First-principles data

HSE03 predicts that SbOCl in P4/nmm (on the lattice of SbOBr) has a computed smallest valence-to-conduction band gap at the same k-point of 3.870 eV and a median photon energy hν for optical transitions of 6.601 eV.